{"compound": "ordered Zr0.5Ti0.5Ge2", "space_group": "F222, No. 22", "system": "SL with (m, n) = (1, 1)", "method": "SCAN", "calculated Eg [eV]": 0.00}
{"compound": "Mo4Co2CuNi", "space_group": "Pmm2", "system": "1 + 1 superlattice", "method": "r2SCAN+rVV10", "cell volume per atom [A^3/atom]": 12.8}
{"compound": "BaSr2CaIr4", "space_group": "Pm", "system": "1 + 1 superlattice", "method": "r²SCAN", "DOS within ~0.4 eV of EF [states/eV per atom]": 0.505}
{"compound": "PbAt2", "system": "two-dimensional crystal, bilayer, parallel stacking, At over Pb", "method": "r2SCAN+rVV10", "length of lattice vector a [Å]": 4.607, "avg. NN distance rNN [Å]": 3.313, "z_max − z_min of the atomic positions [Å]": 11.27, "center-to-center interlayer distance [Å]": 7.321}
{"compound": "GaAlCoIr2FeMn2", "space_group": "P-4m2, No. 115", "system": "SL with (m, n) = (2, 2)", "method": "r²SCAN", "remark": "doubtful: the cell's symmetry or starting geometry may have kept it from a lower structure", "E_form [eV per atom]": -0.42}
{"compound": "ZrTiSiGe", "space_group": "Pmmm", "system": "1 + 1 superlattice", "method": "GGA-PBEsol", "cell volume per atom [A^3/atom]": 16.5}
{"compound": "Fe2CoGa4", "space_group": "I4/mmm", "method": "r²SCAN", "cell volume per atom [A^3/atom]": 12.9}
{"compound": "CrWMn2O8", "space_group": "Amm2", "system": "1 + 1 superlattice", "method": "r²SCAN", "maximum atom-resolved spin moment [Bohr magnetons]": 4.139}